With DFT-PBEsol, we obtain for CdSnO2 in #11 a V/N of 16.0 Å^3/atom.